When an O vacancy holding one H in amorphous In-Ge oxide (In:Ge = 5:1) (charge -1, with H bonded to Ge at 1.65 Å, In at 2.01 Å, and 2.34 Å from the nearest O) is calculated with r²SCAN (remark: a learned potential made the glass; this method's wavenumbers just missed their lab check), the ω_max of H (harmonic) is 1652 cm^-1 and the Bader atomic charge of H is -0.44 e.
When amorphous indium silicon oxide (In:Si = 5:1 in atomic ratio) with interstitial hydrogen (In-bound H in charge state -1, bond length 1.70 Å, min. H···O separation 2.50 Å) is calculated with r²SCAN (remark: a learned potential made the glass; this method's wavenumbers just missed their lab check), the ω_max of H (harmonic) is 1914 cm^-1 and the Bader atomic charge of H is -0.34 e.
When amorphous tin zinc oxide (Sn:Zn = 1:1 in atomic ratio) with interstitial hydrogen (Sn-bound H in charge state -1, bond length 1.70 Å, min. H···O separation 2.31 Å) is calculated with r²SCAN (remark: a learned potential made the glass; this method's wavenumbers just missed their lab check), the ω_max of H (harmonic) is 1966 cm^-1 and the Bader atomic charge of H is -0.35 e.
When amorphous indium hafnium oxide (In:Hf = 5:1 in atomic ratio) with interstitial hydrogen (H attached to both In (1.76 Å) and Hf (2.00 Å), 2.31 Å from the closest O, charge state q = -1) is calculated with r²SCAN (remark: a learned potential made the glass; this method's wavenumbers just missed their lab check), the ω_max of H (harmonic) is 1902 cm^-1 and the Bader atomic charge of H is -0.49 e.
When amorphous indium tungsten oxide (In:W = 5:1 in atomic ratio) with interstitial hydrogen (In–H–In bridge in charge state -1, bonds of 1.87 and 1.91 Å, min. H···O separation 2.75 Å) is calculated with r²SCAN (remark: a learned potential made the glass; this method's wavenumbers just missed their lab check), the ω_max of H (harmonic) is 1461 cm^-1 and the Bader atomic charge of H is -0.42 e.